First-principles data

## MnMo2S4 (#12)
r2SCAN results
remark: has imaginary modes
most imaginary phonon frequency: -144 cm-1
highest phonon frequency: 434 cm-1

## beta-HfB2O5
r2SCAN results
highest phonon frequency: 1317 cm-1
highest longitudinal phonon frequency at gamma: 1314 cm-1
mean phonon frequency: 601 cm-1
Debye temperature of the mean phonon frequency: 1153 K
widest phonon gap: 6 cm-1
zero point energy: 111.7 meV/atom

## Sr4SnS5 (#79)
r2SCAN+rVV10 results
remark: without LO-TO splitting
top optical phonon: 232 cm-1

## Heusler ScCu2In
r2SCAN results
plasma energy: 5.0 eV
root mean square Fermi speed: 0.63 ×10⁶ m/s
coupling weighted logarithmic mean phonon energy: 14 meV
coupling weighted root mean square phonon energy: 17 meV
lambda times mean square phonon energy: 85 meV²
phonon energy below which half of lambda lies: 13 meV

## WSeS (#164), hole-type charge carriers
HSE06 + SOC results
Seebeck coefficient at 300 K (doping 1e+18 per cm³): 450 μV/K
Seebeck coefficient at 300 K (doping 1e+19 per cm³): 256 μV/K
Seebeck coefficient at 300 K (doping 1e+20 per cm³): 93 μV/K
Seebeck coefficient at 300 K (doping 1e+21 per cm³): 35 μV/K

## Ba2SiN2 (#64), at 300 K
r2SCAN results
frequency below which heat is carried (50%): 42 cm-1
frequency below which heat is carried (90%): 210 cm-1

## Er2S3 (#62), at 300 K
r2SCAN results
lattice thermal conductivity: 3.5 W/(m K)
isotopically pure lattice thermal conductivity: 3.5 W/(m K)
lattice thermal conductivity in 100 nm grains: 2.5 W/(m K)
lattice thermal diffusivity: 1.9 mm²/s
isochoric heat capacity: 1.83 MJ/(m³ K)
heat capacity weighted anharmonic linewidth percent of frequency: 1.9

## ZrW2O8 (#164), electron transport
r2SCAN + SOC results
highest power factor over relaxation time (300 K): 9.3 ×10¹⁰ W/(m K² s)
highest power factor over relaxation time (600 K): 27 ×10¹⁰ W/(m K² s)
highest power factor over relaxation time (900 K): 45 ×10¹⁰ W/(m K² s)

## MnGe2Se4 (#166), at 300 K
r2SCAN+rVV10 results
frequency below which heat is carried in 100 nm grains (50%): 70 cm-1
frequency below which heat is carried in 100 nm grains (90%): 105 cm-1

## Sc4Sn2CN (#164)
r2SCAN results
phonon energy below which half of the resistivity at 77 K lies: 11 meV

## Mg2NiH4 (C2/c)
r2SCAN + SOC results
undoped carriers of each sign (900 K): 3.4e+15 per cm³

## ordered Cd0.5Zn0.5Te0.75Se0.25 (#5)
r2SCAN + SOC results
undoped Seebeck coefficient (best conducting, 600 K): -592 μV/K
undoped Seebeck coefficient (best conducting, 900 K): -401 μV/K
undoped Seebeck coefficient (second, 600 K): -674 μV/K
undoped Seebeck coefficient (second, 900 K): -439 μV/K
undoped Seebeck coefficient (third, 600 K): -735 μV/K
undoped Seebeck coefficient (third, 900 K): -470 μV/K

## MnPtSbO6 (#7)
r2SCAN+U and HSE06 results
electronic permittivity: 5.89
ionic permittivity: 5.55
refractive index: 2.43
birefringence: 0.211
reflectance below the gap: 0.173
electronic polarisability: 14.6 Å³ per formula unit

## Ba3CaFe2O9 (P63/mmc)
r2SCAN+U results
rms displacement at 298 K (O, c): 0.091 Å
rms displacement at 298 K (O, perpendicular to c): 0.092 Å

## MgGa2Te4 (#82), at 600 K
r2SCAN+rVV10 results
frequency below which heat is carried in 100 nm grains (50%): 36 cm-1
frequency below which heat is carried in 100 nm grains (90%): 74 cm-1

## γ-MoC (#187)
r2SCAN results
resistivity at 300 K (a): 7.8 μΩ cm
resistivity at 300 K (c): 10 μΩ cm
observed: MoC (hexagonal): resistivity 50 μΩ cm

## BaLaAgTe2Se (Cmcm)
r2SCAN+rVV10 results
mean phonon frequency (Ag): 81 cm-1
mean phonon frequency (Ba): 77 cm-1
mean phonon frequency (La): 105 cm-1
mean phonon frequency (Te): 96 cm-1
mean phonon frequency (Se): 130 cm-1

## SrZrGe2O7 (C2), at 300 K
r2SCAN results
median free path (heat carriers): 6.5 nm
median speed (heat carriers): 2.6 km/s
median lifetime (heat carriers): 2.5 ps

## Co2GeO3 (P-1)
r2SCAN+U and HSE06 results
static permittivity: 11.2

## CuAl3Se5 (#1)
r2SCAN results
remark: without LO-TO splitting
top optical phonon: 406 cm-1

## YbCd (#221)
r2SCAN results
vibrational free energy (50 K): 12 meV/atom
vibrational free energy (100 K): 3 meV/atom
vibrational free energy (200 K): -33 meV/atom
vibrational free energy (298 K): -80 meV/atom
vibrational free energy (600 K): -270 meV/atom
vibrational free energy (1000 K): -582 meV/atom

## Al2(CN2)3 (#167), hole-type charge carriers
r2SCAN + SOC results
Seebeck coefficient at 600 K (doping 1e+18 per cm³): 790 μV/K
Seebeck coefficient at 600 K (doping 1e+19 per cm³): 592 μV/K
Seebeck coefficient at 600 K (doping 1e+20 per cm³): 394 μV/K
Seebeck coefficient at 600 K (doping 1e+21 per cm³): 200 μV/K

## Cs2KAl3F12 (#166)
r2SCAN results
remark: without LO-TO splitting
top optical phonon: 700 cm-1

## HfZr2Ni4Sb4 (#121), at 300 K
r2SCAN results
lattice thermal conductivity within one 100 nm grain (a): 4.5 W/(m K)
lattice thermal conductivity within one 100 nm grain (b): 4.5 W/(m K)
lattice thermal conductivity within one 100 nm grain (c): 4.6 W/(m K)